Computed values

amorphous Si86Ba14 oxynitride with 83% N; DFT-r2SCAN (remark: a learned potential made the glass); static dielectric constant 9.004
amorphous Si87Mg13 oxynitride with 80% N; DFT-r2SCAN (remark: a learned potential made the glass); static dielectric constant 8.057
amorphous aluminum magnesium hafnium titanium oxide (Mg/(Al+Mg+Hf+Ti) = 0.29, Hf/(Al+Mg+Hf+Ti) = 0.25, Ti/(Al+Mg+Hf+Ti) = 0.1); DFT-r2SCAN (remark: a learned potential made the glass); static dielectric constant 13.556
amorphous Y64Lu36 oxide; DFT-r2SCAN (remark: a learned potential made the glass); static dielectric constant 17.387